- Ag3Zn4 (space group P63/m), (0001) surface: r2SCAN work function 4.61 eV
- LuTiSi (space group No. 129): r2SCAN volume 19.4 Å³ per atom
- Cd2(OH)2ClF (space group No. 26): HSE06 calculated least direct gap 4.12 eV
- LiSr2TaN3F (space group No. 61): r2SCAN elongation of the equilibrium shape 1.03, flatness of the equilibrium shape 1.67, share of the equilibrium shape on its main form of face 45 %, mean surface energy of the equilibrium shape 0.99 J/m², formation energy of a 5 nm particle -1.704 eV per atom, sphericity of the equilibrium shape 0.84